Computed values

Compound; Symmetry; Functional; Density [g/cc]; Energy above the convex hull of competing phases [meV/atom]; Energy of cohesion [eV atom⁻¹]; D(EF) [per eV per atom]
Hg₁₂Te₇; Amm2; r2SCAN meta-GGA; 8.59; 45; 1.23; 0.22